When SnPBr (space group #8) is calculated with rev-vdW-DF2 (remark: doubtful), the harmonic average of the effective mass of holes over crystal directions is 0.314 m_0.
When SiGeO4 (space group #20) is calculated with PBE, the harmonic average of the effective mass of holes over crystal directions is 2.655 m_0 and the SiO2–GeO2 mixing energy (P41212 endmembers as reference) is 14.42 meV per atom.